Computed values

MnCo (space group P4/mmm, #123) by DFT (PBE) (remark: doubtful: the cell and its end members may not have kept one structure) => ΔH<sub>mix</sub> from the Fm-3m end members Mn and Co 18.76 meV per atom